First-principles data

Calculations on monoclinic Ti8C2N3(110) surface (space group C2/m, No. 12) (t_film = 15.3 Å) with vdW-DF3-opt1 yield an E_vac − EF of 3.58 eV.

With TASK, we obtain for tetragonal BaAl2Sn2(100) surface (space group P4/nmm, No. 129) (t_film = 5.1 Å) an E_vac − EF of 3.56 eV.

Calculations on the (100) surface of orthorhombic potassium silver trifluoride (KAgF3) (space group Pnma, No. 62) (t_film = 9.2 Å) with r2SCAN yield an E_vac − EF of 6.35 eV.

Calculations on monoclinic Ba3Au4Cu2(010) surface (space group C2/m, No. 12) (t_film = 4.6 Å) with optB88-vdW yield an E_vac − EF of 2.89 eV.

With HSE06, we obtain for tetragonal Sc5Zn4Al(101) surface (space group P4/mmm, No. 123) (t_film = 13.0 Å) an E_vac − EF of 3.63 eV.

With PBEsol, we obtain for tetragonal TiV(001) surface (space group P4/nmm, No. 129) (t_film = 6.4 Å) an E_vac − EF of 3.48 eV.

Calculations on trigonal NiCu2(10-11) surface (space group P-3m1, No. 164) (t_film = 10.2 Å) with HSE12s (remark: doubtful: the run may have ended in a false, metastable or unconverged electronic or spin state) yield an E_vac − EF of 4.55 eV.

With r2SCAN, we obtain for tetragonal UIrSi3(100) surface (space group I4mm, No. 107) (t_film = 8.2 Å) (remark: doubtful: the cell isn't fully relaxed) an E_vac − EF of 4.18 eV.

Calculations on hexagonal ThCd2(11-20) surface (space group P6/mmm, No. 191) (t_film = 12.5 Å) with HISS yield an E_vac − EF of 4.09 eV.

With r2SCAN, we obtain for rhombohedral CsCrTe2(11-20) surface (space group R-3m, No. 166) (t_film = 4.1 Å) an E_vac − EF of 3.64 eV.

Calculations on the (001) surface of Nb4Au (space group C2/m) (21.7 Å film) with HSEsol yield an E_vac − EF of 3.68 eV.

With HSE06, we obtain for tetragonal BaRhIrSn2(100) surface (space group I-4m2, No. 119) (t_film = 4.4 Å) an E_vac − EF of 3.67 eV.

Calculations on the (11-20) surface of Co3Zn (space group P-6m2) (5.0 Å film) with HSE06 (remark: doubtful: the cells may be in different spin or electronic states, so their differences needn't come from the stated change) yield an E_vac − EF of 4.31 eV.

With EV93, we obtain for the (11-20) surface of Hf2PbC (space group P63/mmc) (8.3 Å film) an E_vac − EF of 3.26 eV.

With r2SCAN, we obtain for the (110) surface of TaMo3 (space group Fm-3m) (6.7 Å film) an E_vac − EF of 4.71 eV.

With PBEsol, we obtain for B19 VPt(001) surface (t_film = 14.2 Å) an E_vac − EF of 5.14 eV.